{"formula": "rhombohedral MoN", "sg": "R3m, no. 160", "xc": "r2SCAN", "ρλ perpendicular to the c-axis [10⁻¹⁶ Ω m²]": 5.534, "out-of-plane (c-axis) ρλ product [10⁻¹⁶ Ω m²]": 41.83}